First-principles data

With GGA-PBEsol, we obtain for intermetallic Rh2Ni5Al7 (P2/m, monoclinic) an electronic DOS in a window of about ±0.4 eV centered on the Fermi energy of 0.441 states/eV per atom. Calculations on the (100) surface of Zr2Al3 (Fdd2) (4.8 Å film) with GGA-PBEsol yield a γ_surf of 1.93 J m⁻². With GGA-PBEsol, we obtain for the (010) surface of intermetallic La3Al2Sn2 (Immm, orthorhombic) (t_film = 11.4 Å) a γ_surf of 1.18 J m⁻². With GGA-PBEsol, we obtain for the zinc lead selenide ZnPb3Se4 (Pm-3m, cubic) an electronic DOS in a window of about ±0.4 eV centered on the Fermi energy of 0.213 states/eV per atom and a maximum zone-centre vibrational frequency of the computational cell of 118.1 1/cm. Calculations on the (100) surface of intermetallic IrPd3 (I4/mmm, tetragonal) (t_film = 5.8 Å) with HSE06 yield a theoretical E_g of 0.00 eV. Calculations on intermetallic SrPt2GaAl (I-4m2, tetragonal) with MACE-MPA-0 (machine-learned potential) yield a VRH shear modulus G of 26.28 GPa, a polycrystalline Young's modulus (Hill) of 71.15 GPa, a stiffness matrix element C11 of 109.5 GPa, a stiffness matrix element C12 of 53.67 GPa, a stiffness matrix element C13 of 73.44 GPa and a stiffness matrix element C33 of 116.8 GPa. Calculations on the (100) surface of intermetallic YCu2Zn (Pnma, orthorhombic) (t_film = 10.2 Å) with r²SCAN yield an electronic DOS in a window of about ±0.2 eV centered on the Fermi energy of 0.418 states/eV per atom. Calculations on a neutral Ni-on-As antisite defect (next to 3 Co and 6 Ni) in cobalt nickel arsenide CoNiAs (P-62m, hexagonal) (27-atom supercell, referenced to the pure elements) with r²SCAN (remark: doubtful) yield a ΔE_f of 1.40 eV. With r²SCAN, we obtain for the (11-20) surface of cobalt nickel indium antimonide Co2Ni2InSb (P-6m2, hexagonal) (t_film = 4.2 Å) (remark: not the ground state; doubtful) a work function Φ of 4.44 eV. With PET-MAD-S 1.6 (machine-learned potential), we obtain for the potassium sodium lead chloride KNa2Pb2Cl8 (P-1, triclinic) a volume of 30.7 Å³ per atom. With r²SCAN+rVV10, we obtain for the manganese tin selenide MnSnSe4 (C2/m, monoclinic) a cell parameter a of 13.34 Å, a unit cell dimension b of 3.723 Å and a lattice constant c of 6.446 Å. With GGA-PBEsol, we obtain for the hafnium zirconium nitride Hf2ZrN (Cmmm, orthorhombic) a B_0 of 144 GPa. Calculations on ordered Ta0.5Nb0.5Ru3 (P4/mmm, tetragonal) with GAM yield a volume of 14.7 Å³ per atom. With r²SCAN, we obtain for O incorporated on the N sublattice (site 2 of 2) in Ga7N2P3As2 (P1, triclinic) (1/4 substitution) an energy of substitution of -1.80 eV. With r²SCAN, we obtain for intermetallic Ti2CoIrRh2 (P2/c, monoclinic) a volume of 13.7 Å³ per atom. Calculations on Hf substituting for Y (next to 3 S, 1 Se and 2 Si) in Y4SiSeS2 (P2/m) (1 in 16) with r²SCAN+SOC yield an electronic DOS in a window of about ±0.4 eV centered on the Fermi energy of 0.333 states/eV per atom. Calculations on a two-dimensional (2D) nanosheet of BiSbS2I2 (Pmn2_1, orthorhombic) (1 ML) with LDA (remark: doubtful: the k-points may have missed a band edge, or a crossing of bands) yield a VBM depth below vacuum of 5.69 eV. With GGA-PBEsol, we obtain for Zr10Ga3Bi3 (P-62m) an electronic DOS in a window of about ±0.4 eV centered on the Fermi energy of 0.650 states/eV per atom, a VRH shear modulus G of 53.81 GPa, a polycrystalline Young's modulus (Hill) of 139.4 GPa, a stiffness matrix element C11 of 199.5 GPa, a stiffness matrix element C12 of 107.7 GPa and a stiffness matrix element C13 of 51.68 GPa. Calculations on the (11-20) surface of lithium barium phosphide LiBaP (P-6m2, hexagonal) (t_film = 8.7 Å) with HISS yield a theoretical minimum vertical band gap of 1.283 eV. Calculations on CsKH2Br4 (I422) with AM05 yield a volume of 33.2 Å³ per atom. With HISS, we obtain for a neutral Ag monovacancy (4-fold site) in intermetallic BaAg2Al2 (P4/nmm, tetragonal) (periodic cell with 30 atoms) an electronic DOS in a window of about ±0.4 eV centered on the Fermi energy of 0.445 states/eV per atom. Calculations on Ta incorporated on the Nb sublattice (site 3 of 6) in hafnium niobium molybdenum nitride HfNb6MoN8 (Pmm2, orthorhombic) (1/12 substitution) with GGA-PBEsol yield an electronic DOS in a window of about ±0.4 eV centered on the Fermi energy of 0.274 states/eV per atom. With HSE06, we obtain for the (100) surface of strontium palladium antimonide SrPdSb (I4_1md, tetragonal) (t_film = 9.0 Å) an electronic DOS in a window of about ±0.2 eV centered on the Fermi energy of 0.550 states/eV per atom. Calculations on the magnesium scandium nitride MgSc2N (P6_3/mmc, hexagonal) with r²SCAN yield an electronic DOS in a window of about ±0.2 eV centered on the Fermi energy of 0.931 states/eV per atom. Calculations on Cr incorporated on the Mn sublattice in Ruddlesden–Popper Ca3Mn2O7 (Cmc2_1, orthorhombic) (1/8 substitution) with GGA-PBEsol (remark: not the ground state; doubtful: the moment doesn't fit the electron count, so bands are partly filled on this k-mesh) yield a total magnetic moment per cell of 22.79 Bohr magnetons and a maximum site-projected spin moment of 2.470 Bohr magnetons. With mTASK, we obtain for Ag incorporated on the Pt sublattice (next to 5 Al and 7 Pt) in intermetallic Pt5Al3 (Pbam, orthorhombic) (1/20 substitution) an electronic DOS in a window of about ±0.4 eV centered on the Fermi energy of 0.270 states/eV per atom. With r²SCAN, we obtain for the (010) surface of AgAlS2 (Pna21) (15.7 Å film) a theoretical E_g of 2.60 eV. Experimentally, bulk AgAlS2 (chalcopyrite, I-42d) has a band gap of 3.13 eV. With GGA-PBEsol, we obtain for the (110) surface of hafnium iron platinum antimonide Hf2FePtSb2 (I-42d, tetragonal) (t_film = 4.4 Å) a γ_surf of 1.74 J m⁻². Calculations on N incorporated on the C sublattice (site 2 of 2) in hafnium titanium aluminum carbide Hf4Ti2Al3C3 (C2/c, monoclinic) (1/6 substitution) with r²SCAN-L (remark: doubtful: it includes the strain energy of another functional's geometry) yield an energy of substitution of -1.76 eV. With r²SCAN, we obtain for intermetallic Fe5Ga (C2/m, monoclinic) a cell parameter a of 3.982 Å, a unit cell dimension b of 11.91 Å and a lattice constant c of 3.065 Å. With optB88-vdW, we obtain for the (001) surface of zirconium boride ZrB12 (Fm-3m, cubic) (t_film = 11.0 Å) (remark: doubtful: it includes the strain energy of another functional's geometry) a γ_surf of 4.02 J m⁻². Calculations on a neutral Se vacancy (2-fold site) in PbSe3 (Pnma) (32-atom cell, Pb-rich) with r²SCAN+rVV10 yield a ΔE_f of 0.44 eV.